1. indium(III) selenide (space group I41md): r2SCAN+rVV10 field gradient Vzz (In) -9.61 ×10²¹ V/m², field gradient's asymmetry (In) 0.43, quadrupole coupling size (In) 179 MHz, highest NQR line (In) 29.5 MHz
2. Y2MnCuC (space group P4/mmm): r²SCAN field gradient Vzz (Cu) 0.45 ×10²¹ V/m², field gradient's asymmetry (Cu) 0.00, quadrupole coupling size (Cu) 2.40 MHz, highest NQR line (Cu) 1.20 MHz, field gradient Vzz (C) -1.20 ×10²¹ V/m², field gradient's asymmetry (C) 0.00
3. V10Ge6B (space group P-31m): r²SCAN field gradient Vzz (Ge) -8.92 ×10²¹ V/m², field gradient's asymmetry (Ge) 0.95, quadrupole coupling size (Ge) 42.3 MHz, highest NQR line (Ge) 6.50 MHz, field gradient Vzz (B) -0.35 ×10²¹ V/m², field gradient's asymmetry (B) 0.00
4. YMg2Au4Al (space group R-3m): r²SCAN field gradient Vzz (Al) 0.21 ×10²¹ V/m², field gradient's asymmetry (Al) 0.00, quadrupole coupling size (Al) 0.736 MHz, highest NQR line (Al) 0.221 MHz
5. CsPbRhCl6 (space group P312): r2SCAN+rVV10 field gradient Vzz (Cs) -5.39 ×10²¹ V/m², field gradient's asymmetry (Cs) 0.00, quadrupole coupling size (Cs) 0.447 MHz, highest NQR line (Cs) 0.096 MHz, field gradient Vzz (Pb) 13.6 ×10²¹ V/m², field gradient's asymmetry (Pb) 0.00
6. KHIF (space group Cm): r2SCAN+rVV10 field gradient Vzz (K) 0.82 ×10²¹ V/m², field gradient's asymmetry (K) 0.74, quadrupole coupling size (K) 1.19 MHz, highest NQR line (K) 0.648 MHz, field gradient Vzz (H) 3.13 ×10²¹ V/m², field gradient's asymmetry (H) 0.03
7. MFM-300(V(IV)) (C16H6O10V2): r2SCAN+rVV10 field gradient Vzz (V) 2.43 ×10²¹ V/m², field gradient's asymmetry (V) 0.48, quadrupole coupling size (V) 3.06 MHz, highest NQR line (V) 0.639 MHz
8. Cu6Zn2Al (space group C2/m): r²SCAN field gradient Vzz (Zn) -0.26 ×10²¹ V/m², field gradient's asymmetry (Zn) 0.79, quadrupole coupling size (Zn) 0.766 MHz, highest NQR line (Zn) 0.210 MHz, field gradient Vzz (Al) -0.46 ×10²¹ V/m², field gradient's asymmetry (Al) 0.26
9. V4MoFe (space group P4/mmm): r²SCAN field gradient Vzz (Mo) -1.10 ×10²¹ V/m², field gradient's asymmetry (Mo) 0.00, quadrupole coupling size (Mo) 0.587 MHz, highest NQR line (Mo) 0.176 MHz, field gradient Vzz (Fe) -2.98 ×10²¹ V/m², field gradient's asymmetry (Fe) 0.00
10. Sr2BiIrO6 (space group P21/c): r²SCAN field gradient Vzz (Sr) -4.13 ×10²¹ V/m², field gradient's asymmetry (Sr) 0.24, quadrupole coupling size (Sr) 30.4 MHz, highest NQR line (Sr) 5.05 MHz, field gradient Vzz (Bi) 6.44 ×10²¹ V/m², field gradient's asymmetry (Bi) 0.61
11. NaCd2InTe4 (space group I-42m): r2SCAN+rVV10 field gradient Vzz (Na) 0.33 ×10²¹ V/m², field gradient's asymmetry (Na) 0.00, quadrupole coupling size (Na) 0.835 MHz, highest NQR line (Na) 0.418 MHz, field gradient Vzz (Cd) 2.44 ×10²¹ V/m², field gradient's asymmetry (Cd) 0.00
12. RbKAgH3 (space group P21/m): r²SCAN field gradient Vzz (Rb) -1.25 ×10²¹ V/m², field gradient's asymmetry (Rb) 0.70, quadrupole coupling size (Rb) 4.05 MHz, highest NQR line (Rb) 2.18 MHz, field gradient Vzz (K) 0.81 ×10²¹ V/m², field gradient's asymmetry (K) 0.35
13. Sn2(SO4)3 (space group R-3): r²SCAN field gradient Vzz (S) -4.10 ×10²¹ V/m², field gradient's asymmetry (S) 0.82, quadrupole coupling size (S) 6.89 MHz, highest NQR line (S) 3.80 MHz
14. Ba2PtSnO6 (space group R-3m): r²SCAN field gradient Vzz (Sn) -0.24 ×10²¹ V/m², field gradient's asymmetry (Sn) 0.00
15. CsY10C4I18 (space group P-1): r2SCAN+rVV10 field gradient Vzz (Cs) -2.54 ×10²¹ V/m², field gradient's asymmetry (Cs) 0.44, quadrupole coupling size (Cs) 0.210 MHz, highest NQR line (Cs) 0.044 MHz
16. LaRuSi2 (space group P21/m): r²SCAN field gradient Vzz (La) 2.20 ×10²¹ V/m², field gradient's asymmetry (La) 0.45, quadrupole coupling size (La) 10.9 MHz, highest NQR line (La) 2.30 MHz, field gradient Vzz (Ru) -3.51 ×10²¹ V/m², field gradient's asymmetry (Ru) 0.45
17. FrYbTe2 (space group R-3m): r2SCAN+rVV10 field gradient Vzz (Fr) -28.7 ×10²¹ V/m², field gradient's asymmetry (Fr) 0.01
18. LaYGaSi (space group Amm2): r²SCAN field gradient Vzz (Ga) -4.78 ×10²¹ V/m², field gradient's asymmetry (Ga) 0.70, quadrupole coupling size (Ga) 19.7 MHz, highest NQR line (Ga) 10.7 MHz, field gradient Vzz (Si) 1.84 ×10²¹ V/m², field gradient's asymmetry (Si) 0.74
19. ScIn2S4 (space group Imma): r²SCAN field gradient Vzz (Sc) -1.09 ×10²¹ V/m², field gradient's asymmetry (Sc) 0.07, quadrupole coupling size (Sc) 5.78 MHz, highest NQR line (Sc) 1.24 MHz
20. La4PdGa (space group C2/c): r²SCAN field gradient Vzz (Pd) 15.9 ×10²¹ V/m², field gradient's asymmetry (Pd) 0.15, quadrupole coupling size (Pd) 253 MHz, highest NQR line (Pd) 75.6 MHz, field gradient Vzz (Ga) 3.94 ×10²¹ V/m², field gradient's asymmetry (Ga) 0.66
21. Cd4Te3S (space group Pmm2): r2SCAN+rVV10 field gradient Vzz (S) -2.47 ×10²¹ V/m², field gradient's asymmetry (S) 0.97, quadrupole coupling size (S) 4.14 MHz, highest NQR line (S) 2.37 MHz
22. Y2Sc2Ge2O (space group I4/mmm): r²SCAN field gradient Vzz (Y) 1.18 ×10²¹ V/m², field gradient's asymmetry (Y) 0.00, field gradient Vzz (Sc) -3.88 ×10²¹ V/m², field gradient's asymmetry (Sc) 0.13, quadrupole coupling size (Sc) 20.6 MHz, highest NQR line (Sc) 4.42 MHz
23. Ti2VPd (space group P4/mmm): r²SCAN field gradient Vzz (Ti) 0.69 ×10²¹ V/m², field gradient's asymmetry (Ti) 0.59, quadrupole coupling size (Ti) 4.15 MHz, highest NQR line (Ti) 0.856 MHz, field gradient Vzz (V) 4.58 ×10²¹ V/m², field gradient's asymmetry (V) 0.04
24. CaLa4Y3Te8 (space group R-3m): r2SCAN+rVV10 field gradient Vzz (Ca) 0.00 ×10²¹ V/m², field gradient Vzz (Y) -0.26 ×10²¹ V/m², field gradient's asymmetry (Y) 0.88